Computed values

Q: What does MACE-MPA-0 (machine-learned potential) give for Li3Sc3Ag3Al2Ga (space group Imm2)?
A: The B<sub>0</sub> is 70 GPa.

Q: What does PET-OMat-S (machine-learned potential) give for tetragonal AlMn<sub>2</sub>Si (space group I4mm)?
A: The atomic volume is 13.0 Å^3/atom.

Task: estimate the SevenNet-l3i5+D3(BJ) (machine-learned potential) result for rhombohedral BiTaNa<sub>2</sub>O<sub>6</sub> (space group R3).
Answer: atomic volume 12.6 Å^3/atom

Task: estimate the LDA result for tetragonal ordered Mg<sub>0.8</sub>Cd<sub>0.2</sub>S (space group I-4m2).
Answer: atomic volume 22.8 Å^3/atom

Q: What does GGA-PBEsol give for trigonal In<sub>3</sub>Pd<sub>2</sub> (space group P-3m1) (-2.4% biaxial strain in the (0001) plane)?
A: The atomic volume is 19.1 Å^3/atom.

Q: What does GGA-PBEsol give for orthorhombic Al<sub>3</sub>Au<sub>5</sub> (space group Cmmm)?
A: The density of states within about 0.2 eV of the Fermi energy is 0.229 states/eV per atom.

Task: estimate the HSE result for trigonal Ru<sub>3</sub>As<sub>2</sub> (space group P-3m1) (on the lattice of Ru3P2).
Answer: density of states within about 0.2 eV of the Fermi energy 0.330 states/eV per atom

Task: estimate the HSE06+BSE result for rhombohedral Mg<sub>3</sub>CaC<sub>4</sub>N<sub>8</sub> (space group R-3m).
Answer: ground-state direct-exciton binding energy 1.098 eV and index of refraction n at a wavelength of 589 nm accounting for electron-hole attraction 1.913

Task: estimate the r2SCAN+D3(BJ)-ATM result for CdCN2 (space group R-3m) (-1% biaxial strain in the (0001) plane).
Answer: strain energy E<sub>s</sub> 1.134 meV per atom and mean in-plane normal stress in the tension-positive convention -1.404 GPa

Task: estimate the PET-OMat-S (machine-learned potential) result for tetragonal HfPd<sub>2</sub>Ge<sub>2</sub> (space group I4/mmm).
Answer: heat of formation -0.46 eV atom⁻¹

Task: estimate the GGA-PBEsol result for Cd3Mg2STe4 (space group R3m).
Answer: atomic volume 31.7 Å^3/atom

Q: What does GGA-PBEsol give for triclinic AlGaCdSSe<sub>3</sub> (space group P1)?
A: The atomic volume is 24.5 Å^3/atom.

Q: What does revM11 give for orthorhombic CdSr<sub>2</sub>Sb<sub>2</sub> (space group Cmc2<sub>1</sub>)?
A: The calculated direct gap E<sub>g</sub>,dir is 5.133 eV.

Task: estimate the GGA-PBEsol result for tetragonal GaInZnTe<sub>4</sub> (space group I-4) (remark: doubtful).
Answer: average electronic part of the relative permittivity 11.21 and n<sub>avg</sub> (long-wavelength limit, mean over directions) 3.348

Task: estimate the HSE result for orthorhombic ordered Hf<sub>0.5</sub>Ti<sub>0.5</sub>Al (space group Cmmm).
Answer: density of states within about 0.4 eV of the Fermi energy 0.568 states/eV per atom

Task: estimate the r²SCAN result for orthorhombic ZnPd<sub>2</sub>CaSr (space group Imm2).
Answer: calculated VBM–CBM gap 0.00 eV